First-principles data

formula; space group; system; theory; density of states N(E) averaged over approximately E_F ± 0.4 eV [states/eV per atom]
tetragonal vanadium digermanide; I4/mmm, #139; neutral B_{i}, 27-atom supercell; r²SCAN; 0.397
orthorhombic nickel trialuminide; Pmmm, #47; Cu_{Ni}, 1 out of 8; r²SCAN; 0.377